Calculated properties

Compound & System & Method & Remark & Number of contacts from film Sc to electrode Ti, normalized by interface area [per nm²] & Length of the shortest contact between scandium in the film and titanium in the electrode [angstrom] & Mean contact distance between the film's scandium and the electrode's titanium atoms [angstrom] \\
\hline
short-circuited TiN(111)/wz-Al0.67Sc0.33N(0001)/TiN(111) heterostructure with each electrode terminated by its Ti plane & 8 cation planes thick, ordered alloy with zigzag chains of the rarer cation, rock-salt TiN strained to fit the film, abrupt single-domain model, with Mo in place of the metal of the electrode's first plane at its top interface, polarized toward the top interface, at the interface that the polarization points away from & r2SCAN+rVV10 & not checked against measurements; the electrode is strained by up to 5.6% & 14.5 & 2.69 & 3.18 \\